Compound, Symmetry, Theory, ⟨ε_2^inter⟩ (800–2500 nm)
YNi3Cu9, C2/m, r²SCAN, 46
RuAgZn₂, #123, r²SCAN, 16
Zr₃Pt₃Zn₂Al, #38, r²SCAN, 32
TiRuSi, #46, r²SCAN, 28
CaYCu2Si4, Amm2, r²SCAN, 29
La₂Mg, #139, r²SCAN, 40
Sc₃Pd₄P₄, #71, r²SCAN, 21
ScPd6Sb2, C2/m, r²SCAN, 36
NiZn2Al, P63/mmc, r²SCAN, 15
Sc₂Ge, #62, r²SCAN, 29
MgCu₅Ge₂, #123, r²SCAN, 31
ScTaB₄, #191, r²SCAN, 27
HfRu₅Al₄, #123, r²SCAN, 15
BaGe₂Te₄, #87, r2SCAN+rVV10, 6.8
Rh₂AuZn₃, #123, r²SCAN, 35
WPtAu, #129, r²SCAN, 47
TcRu, #187, r²SCAN, 42
Ag₂PSe₅, #1, r2SCAN+rVV10, 5.7
Co₂NiRh, #51, r²SCAN, 49
Y8P3NTe4, R-3m, r²SCAN, 6.3
Sc4SnSbTe2, P2/m, r2SCAN+rVV10, 10
LaPtP, #194, r²SCAN, 18
LaMoRuP₂, #119, r²SCAN, 26
Rh₂CuInB, #123, r²SCAN, 15
ThSb₂, #129, r2SCAN+rVV10, 18
V₃Al, #123, r²SCAN, 34
RhIr₂Al₃, #123, r²SCAN, 24
Zr3Pt3ZnIn2, Amm2, r²SCAN, 23
Y2WMoC3, Cm, r²SCAN, 26
LaOs₂B₂, #70, r²SCAN, 23
LaIrAl4Si2, P4/mmm, r²SCAN, 28
FePt₅Ag₂, #139, r²SCAN, 63